First-principles data

Within r2SCAN on HSE06 geometries, Re$_{Ga}$ in InGaZnO$_4$ (P2/m, no. 10) (Ga and Zn ordered in rows, charge +3, spin 1/2, about Cs symmetry, nucleus: Re with 5 O at 1.79 to 2.08 Å, part of the defect and with the most spin) (remark: transition-metal guests' couplings missed their lab check; the orbital term is left out, and may be large) is found to have an axial ¹⁸⁷Re hyperfine coupling b (A∥ = a + 2b) of -201 MHz.